1. tantalum dioxide (I4_1/amd): r²SCAN minimum principal-axis plasma energy ħω_p,min 2.26 eV, solar absorptance of a flat surface 36 %, plasmonic quality factor −ε_1/ε_2 at 633 nm 0.00, 633 nm reflectivity 69 %, luminous transmittance in daylight (10 nm film) 69 %, polarised reflectance contrast ΔR at 633 nm 51 points